First-principles data

At the DFT (r2SCAN) level, the (11-20) surface of RbK2Bi [P-6m2] (12.4 Å film) shows an avg. NN distance rNN of 3.599 Å, a slab thickness between the outermost nuclei of 10.16 Å and a minimum distance between any two atoms of 3.401 Å.